Within optB88-vdW//rev-vdW-DF2, silicon-assisted abstraction IrCl(CO)3* + Si* → Ir(CO)3* + SiCl* on Ir(111) precovered with 7.8 Si per nm² (1.03 nm² of surface per periodic cell) (remark: the same calculation in rev-vdW-DF2 missed its lab check on clean surfaces' barriers; a bond is so stretched that an adsorbate may be little more than its pieces; it may split as it lands; the barrier may be far too high, as the path may not begin at the reactant's lowest pose; only an estimate, as no saddle converged) is found to have an activation energy E_a (reference: reactants adsorbed separately) of 0.89 eV.
Within r²SCAN, cleavage on the (211) plane of ScN [Fm-3m] (cut between atomic planes 0.92 Å apart, with Sc and N outermost on both sides) is found to have a broken-bond density of 32.3 per nm² and a longitudinal stiffness coefficient C_nnnn along the plane normal n of 444 GPa.
B(CH3)3 + HBr → BBr(CH3)2 + CH4 (gas-phase protonolysis) was studied in ωB97M-V//ωB97X-D3(BJ), where its Δ_rH(298 K) equals -86.7 kJ mol⁻¹, its Gibbs free energy change for the reaction at 100 °C and 1 bar equals -87.3 kJ mol⁻¹, its Gibbs free energy change for the reaction at 200 °C and 1 bar equals -87.8 kJ mol⁻¹, its Gibbs free energy change for the reaction at 300 °C and 1 bar equals -88.1 kJ mol⁻¹ and its Gibbs free energy change for the reaction at 400 °C and 1 bar equals -88.4 kJ mol⁻¹.
Within HSE06, Cr on Al's site in α-Al2O3 [R-3c] (charge +1, spin 1, about C1 symmetry, nucleus: Al with 6 O at 1.83 to 2.02 Å, 2.83 Å from the atom with the most spin) (remark: the isotropic part lacks core polarization) is found to have an a_iso(²⁷Al) of 3.21 MHz and an axial part b of the aluminum-27 hyperfine interaction (A∥ = A_iso + 2b) of 0.93 MHz.